Task: estimate the r2SCAN+rVV10 result for P42/nmc tetragonal Hf0.5Zr0.5O2, Ba on 3.12% of cation sites, compensating O vacancies on 1.56% of O sites (-3% biaxial strain relative to the polar phase's (001) plane, lowest-energy orientation for this phase, one Zr16Hf15BaO63 SQS cell) (remark: the tetragonal cell is distorted, and is tetragonal only on average).
Answer: σin-plane, mean (+ tensile, − compressive) -10.2 GPa

Task: estimate the r2SCAN+rVV10 result for P42/nmc tetragonal HfO2, La on 6.25% of cation sites, compensating O vacancies on 1.56% of O sites (-2% biaxial strain relative to the polar phase's (111) plane, lowest-energy orientation for this phase, one Hf30La2O63 SQS cell) (remark: the tetragonal cell is distorted, and is tetragonal only on average).
Answer: σin-plane, mean (+ tensile, − compressive) -3.6 GPa